* c-indium oxide, Ga_In–Mo_In pair, charge +1, spin 1, on the In site with 6 O at a mean 2.18 Å and the In site with 6 O at a mean 2.19 Å, about C1 symmetry, nucleus: In with 6 O at 2.12 to 2.25 Å, 3.32 Å from the atom with the most spin: PBEsol on HSE06 geometries (remark: not a gapped ground state in this method) NQCC of ¹¹⁵In 130 MHz, Voronoi spin population of the atom 0.015 electrons